First-principles data

[DD-PBE0 on HSE06 geometries] wurtzite GaN (space group P63mc), Al on Ga's site next to Mn on Ga's site, charge +1, spin 3/2, about C1 symmetry, nucleus: Ga with 4 N at 1.93 to 2.00 Å, 3.19 Å from the atom with the most spin (remark: the isotropic part lacks core polarization): ⁶⁹Ga isotropic hyperfine coupling = 23.3 MHz, b(⁶⁹Ga) (axial hf term, A∥ = a + 2b) = 1.58 MHz
[HSE06 hybrid DFT] zinc-blende GaAs, vacancy–C complex (V_As–C_As), charge +1, spin 1/2, about Cs symmetry, nucleus: Ga with 4 As at 2.45 to 2.47 Å, 3.99 Å from the atom with the most spin (remark: this charge is never the stable one; the isotropic part lacks core polarization): ⁶⁹Ga isotropic hyperfine coupling = 47.1 MHz, b(⁶⁹Ga) (axial hf term, A∥ = a + 2b) = 4.02 MHz
[DD-PBE0 on HSE06 geometries] wurtzite AlN (space group P63mc), N–Ga complex (N_i–Ga_Al), charge +2, spin 1/2, about C1 symmetry, nucleus: Ga with 3 N at 1.86 to 1.87 Å, part of the defect, 2.44 Å from the atom with the most spin (remark: the isotropic part lacks core polarization): ⁶⁹Ga isotropic hyperfine coupling = 1.19 MHz, b(⁶⁹Ga) (axial hf term, A∥ = a + 2b) = 0.25 MHz
[DD-PBE0 on HSE06 geometries] beta-Ga2O3, S–Mg complex (S_O–Mg_Ga), charge 0, spin 1/2, on the O site with 3 Ga at a mean 1.91 Å and the Ga site with 6 O at a mean 2.00 Å, about C1 symmetry, nucleus: Ga with 3 O at 1.81 to 1.83 Å and 1 S at 2.21 Å, 2.21 Å from the atom with the most spin (remark: this charge is never the stable one; the isotropic part lacks core polarization): ⁶⁹Ga isotropic hyperfine coupling = -48.7 MHz, b(⁶⁹Ga) (axial hf term, A∥ = a + 2b) = -1.77 MHz
[r2SCAN on HSE06 geometries] zinc-blende GaP (space group F-43m), N on P's site next to a vacancy of P, charge 0, spin 1/2, about C1 symmetry, nucleus: Ga with 4 P at 2.36 to 2.37 Å, 3.93 Å from the atom with the most spin (remark: this charge is never the stable one; the isotropic part lacks core polarization; in a test radical the isotropic part was over 25% off the all-electron value): ⁶⁹Ga isotropic hyperfine coupling = 80.2 MHz, b(⁶⁹Ga) (axial hf term, A∥ = a + 2b) = 4.62 MHz